crystal  space group  system  theory  remark  result
originally adsorbate-free Si(100) with buckled dimer rows in p(2×2) order, with 3.4 Br nm⁻² added by adsorption  -  1.18 nm² supercell  r²SCAN+rVV10  this method missed its lab check on level shifts  shift of the vacuum level from the unmodified surface (against the potential deep in the slab) 0.31 eV
gaseous InCl2(OSiH3)⁻  -  doublet, anion of: dichloro(siloxo)indium  ωB97X-D3(BJ)  -  zero-point energy 0.836 eV; lowest harmonic wavenumber 36 cm-1; highest harmonic wavenumber 2189 cm-1
a-In-Ga-Zn-O (In:Ga:Zn = 1:2:1) containing an H_i defect  -  171-atom model no. 3  HISS  a learned potential made the glass; the activation energy is too high, to judge by measurements  long-range migration barrier from the deepest site (charge +1) 1.47 eV
hydroxylated (-111) face of monoclinic-phase HfO<sub>2</sub> bearing 2.3 terminal and 2.3 bridging OH groups per square nanometer  -  surface Hf atom (bonded to 6 O, and to O of the adsorbate; 1.5 Å below the adsorbate-free surface's top heavy atom) beside intact adsorbed AlMe2(OiPr), adsorption density 0.76 nm⁻²  PBEsol ΔSCF on r²SCAN+rVV10 geometries  its lab check passed, but had no case like this; less sure for a transition metal in a compound  core-level Hf 4f7/2 binding-energy shift (relative to the substrate's own line) 0.13 eV
wurtzite AlN doped with 45.8% Sc on the cation sites  -  0 GPa, Al<sub>26</sub>Sc<sub>22</sub>N<sub>48</sub> quasirandom supercell, single configuration  PBEsol  the same calculation in r2SCAN+rVV10 missed its lab check  optical permittivity perpendicular to c 5.75; optical permittivity along c 6.18
wurtzite Al<sub>0.67</sub>Sc<sub>0.33</sub>N(0001) film sandwiched between two Pt(110) electrodes under short-circuit boundary conditions  -  8-cation-layer monodomain film, minority cations ordered in zigzag chains, sharp interfaces, fcc Pt electrodes strained to the film lattice, layer index increasing in the direction of the polarization  r²SCAN+rVV10  not checked against measurements; the electrode is strained by up to 6.5%  out-of-plane polar cation-anion offset in cation plane 1 0.42 Å; out-of-plane polar cation-anion offset in cation plane 2 0.50 Å; out-of-plane polar cation-anion offset in cation plane 3 0.50 Å; out-of-plane polar cation-anion offset in cation plane 4 0.50 Å; out-of-plane polar cation-anion offset in cation plane 5 0.50 Å; out-of-plane polar cation-anion offset in cation plane 6 0.49 Å
cubic AlP  -  Sb<sub>P</sub>  HSE06  not converged with the cell's size  transition level above valence band (+1/0) 0.15 eV; transition level below conduction band (+1/0) 2.13 eV
NH-decorated oxygen vacancy close to the a-SiO<sub>2</sub>/a-InGaZnO<sub>4</sub> interface in model 2  -  0.5 Å into the a-InGaZnO<sub>4</sub> from interface 2  HSE06  one site in one model; the passivant doesn't stay bonded at the defect; this method missed its lab check  transition level above valence band of amorphous InGaZnO4 (+2/0) 1.16 eV
a single Cu adatom on two layers of pseudomorphic Ag on W(110)  -  -  transition-state theory on r²SCAN+rVV10  not checked against measurements; a lower site may have been missed; a lower route may have been missed; the added element's arrangement is assumed; the prefactor is assumed, and may be tenfold off  rate per path of exchange with a surface atom (25 °C) 0.21 s⁻¹; rate per path of exchange with a surface atom (100 °C) 92 s⁻¹; rate per path of exchange with a surface atom (250 °C) 94000 s⁻¹; rate per path of exchange with a surface atom (400 °C) 4.4e+06 s⁻¹
one Ag-for-Al substitution 5.4 Å deep in Al<sub>3</sub>Ti(110) with Al termination  -  -  rev-vdW-DF2  -  height of Ag above the clean surface's top atoms -5.36 Å; displacement of Ag from the lattice site 0.00 Å; distance from Ag to the nearest Al 2.70 Å; distance from Ag to the nearest Ti 2.90 Å; Bader charge of Ag -1.44 e; largest displacement of a host atom 0.05 Å
amorphous In2O3  -  O atom (bonded to 4 In; 3.89 Å from the defect) at an O vacancy (charge +2; the missing O was bonded to 3 In; nearest metals In at 2.5 Å, In at 2.7 Å, In at 2.8 Å, In at 2.9 Å and In at 3.6 Å)  r2SCAN  such values missed their lab check; a learned potential made the glass; the sign means little, as η is near 1  quadrupole coupling C_Q of ¹⁷O -1.68 MHz; field-gradient asymmetry η 0.95
HCOOH(a) → COOH(a) + H(a) on the Ir(111) facet  -  -  optB88-vdW//rev-vdW-DF2  not checked against measurements  reaction energy (each species adsorbed separately) -0.64 eV
amorphous indium zinc oxide with an atomic In:Zn ratio of 1:1  -  In atom (neighbours O at 2.08, 2.18, 2.22 and 2.24 Å; H at 1.80 Å; nearest metal Zn at 3.00 Å; 1.8 Å from the defect) at an O vacancy holding two H (charge 0; as two H on metals; the missing O was bonded to 2 In and 1 Zn; nearest metals Zn at 1.9 Å, In at 2.0 Å, In at 2.1 Å, In at 3.1 Å and In at 3.4 Å)  r²SCAN ΔSCF  not checked against measurements; a learned potential made the glass; includes a lasting rearrangement of the glass  core-level In 3d binding-energy shift (relative to its element's mean in the defect-free film) 0.18 eV
β-Si<sub>3</sub>N<sub>4</sub>  -  (Mg<sub>Si</sub> + O<sub>N</sub>) complex, charge +1, spin 1, on the N site with 3 Si at a mean 1.74 Å, about C1 symmetry, nucleus: O with 2 Si at 1.68 to 1.71 Å and 1 Mg at 1.94 Å, part of the defect, 3.24 Å from the atom with the most spin  r²SCAN on HSE06 geometries  -  quadrupole coupling eQVzz/h of ¹⁷O -5.17 MHz; net spin on the atom (in its Voronoi cell) 0.001 electrons
gas-phase reaction Hf(CH3)2Cp2 + SiF(OH)(OSiH3)2 → Hf(OSiF(OSiH3)2)(CH3)2Cp + CpH  -  second reactant: a molecular model of a silanol beside a fluoride; surface modeled: silica  ωB97X-D3(BJ)  -  reaction entropy at 298 K and 1 bar 3.3 J/(mol K); zero-point contribution to the reaction enthalpy -7.0 kJ/mol
Hf  P6<sub>3</sub>/mmc  one hydrogen atom captured by a single vacancy, H coordinated by 3 Hf, vacancy formation energy included, H referenced to gas-phase H<sub>2</sub>  PBEsol on rescaled r²SCAN geometries  not checked against measurements  solution energy (without zero-point energy) 1.52 eV; solution energy (with zero-point energy from r2SCAN) 1.59 eV